With GGA-PBEsol, we obtain for CdGeP2 [R3m] (under biaxial strain of -1.5% in the (0001) plane) (remark: doubtful) an average electron speed at the Fermi level of 3.784 10⁵ m/s.

With GGA-PBE, we obtain for Zr2CSi [Pmm2] an average electron speed at the Fermi level of 2.607 10⁵ m/s.

Calculations on CuSnO2 [P4mm] with rev-vdW-DF2 yield an average electron speed at the Fermi level of 3.447 10⁵ m/s.

With LAK, we obtain for Ag2NiAl [P3m1] (P = 2.5 GPa) (remark: doubtful) an average electron speed at the Fermi level of 5.817 10⁵ m/s.

With revPBE+D3(BJ), we obtain for AuSb2 [Fm-3m] (on the lattice of AuGa2) (remark: doubtful) an average electron speed at the Fermi level of 9.816 10⁵ m/s.

Calculations on B3 HfN with GGA-PBE (remark: doubtful) yield an average electron speed at the Fermi level of 7.402 10⁵ m/s.

With LDA, we obtain for YCl [R-3m] an average electron speed at the Fermi level of 0.957 10⁵ m/s.

Calculations on CdFeOS [R3m] (uniaxially strained by -1.5% along [0001]) with GGA-PBEsol yield an average electron speed at the Fermi level of 1.796 10⁵ m/s, a spin polarisation near the Fermi level of -57.08 %, a largest atomic spin magnetic moment of 3.292 μ_B, an E_strained − E_unstrained of 0.550 meV atom⁻¹ and a σ (uniaxial, tension positive) of -1.029 GPa.

Calculations on Mn3Co [Cmmm] with LDA yield an average electron speed at the Fermi level of 2.066 10⁵ m/s, a spin polarisation near the Fermi level of 2.90 % and a largest atomic spin magnetic moment of 1.252 μ_B.

With r²SCAN, we obtain for LaIn3 [Pm-3m] (remark: doubtful) an average electron speed at the Fermi level of 6.190 10⁵ m/s.

Calculations on HfZrN2 [P-6m2] with revTPSS (remark: doubtful) yield an average electron speed at the Fermi level of 4.764 10⁵ m/s.

With RPBE, we obtain for MgCd3 [P-6m2] (remark: doubtful) an average electron speed at the Fermi level of 10.58 10⁵ m/s.